First-principles data

## GaAs, pair made of As on the Ga site and a substitutional B impurity at the Ga site (As_Ga–B_Ga), charge +1, spin 1/2, about Cs symmetry, nucleus: As with 1 As at 2.49 Å and 3 Ga at 2.49 Å, 4.15 Å from the atom with the most spin, mean of 2 alike
PBEsol on HSE06 geometries results
⁷⁵As nuclear quadrupole coupling constant: 126 MHz
Voronoi spin population of the atom: 0.074 electrons